DFT results

Within DFT-r2SCAN, H migration by the interstitial mechanism in Ta (space group P42/mnm) (at the highest saddle for diffusion in three dimensions, H next to 3 Ta) is found to have a QTAIM atomic charge q(H) of -0.68 e and a hydrogen atomic volume V from Bader partitioning of 4.5 Å3.
a substitutional H on an O site in amorphous indium germanium oxide (In/Ge = 5/1) (q = 0, H–In = 1.85 and 2.04 Å, nearest O at 2.89 Å from H) was studied in DFT-r2SCAN (remark: a learned potential made the glass), where its QTAIM charge of H equals -0.46 e.
an O vacancy holding one H in amorphous In-Sn oxide (In:Sn = 1:1) (charge 0, with H bonded to In at 1.84 Å, Sn at 1.91 Å, and 2.59 Å from the nearest O) was studied in DFT-r2SCAN (remark: a learned potential made the glass), where its QTAIM charge of H equals -0.43 e.
Within DFT-r2SCAN, interstitial H (Hᵢ) diffusion in NbB₂ (space group P6/mmm, No. 191) ((001) in-plane diffusion, highest-lying saddle configuration, hydrogen neighboured by 2 B) (remark: the real crystal is probably full of vacancies, unlike this ideal one) is found to have a QTAIM atomic charge q(H) of -0.59 e and a hydrogen atomic volume V from Bader partitioning of 3.2 Å3.
Within DFT-r2SCAN, interstitial H in non-crystalline In-Zn oxide of metal ratio In:Zn = 5:1 (charge state 0, H bonded to Zn (1.75 Å) and In (2.20 Å), closest O 2.38 Å away from H) (remark: a learned potential made the glass) is found to have a QTAIM charge of H of -0.26 e.
Within DFT-r2SCAN, (111) cleavage with H occupying interstitial sites on the fracture plane in CoSi₂ (space group Fm3̄m, No. 225) (fluorite lattice, H sheet at 2.05 per nm² = 1 per 4 2D primitive cells, neutral cell, interplanar spacing at the cut 1.53 Å, Si termination on both cleaved faces, with H sitting on the surface after cleaving and relaxation) is found to have a QTAIM atomic charge q(H) of -0.43 e, a minimum H-Co distance of 1.591 Å and a height h_H above the highest host surface atom of 0.86 Å.